First-principles data

- ordered Ta₀.₅Nb₀.₅As₀.₅P₀.₅ (No. 7), (010) face, 4.8 Å film: r2SCAN meta-GGA nearest-neighbor distance averaged over all atoms 2.518 Å, slab thickness d between the centres of the outermost atoms 4.098 Å, shortest interatomic distance 2.422 Å
- rutile-type ZrO₂, (001) face, 8.2 Å film: GGA-PBE nearest-neighbor distance averaged over all atoms 2.020 Å, slab thickness d between the centres of the outermost atoms 6.469 Å, shortest interatomic distance 1.966 Å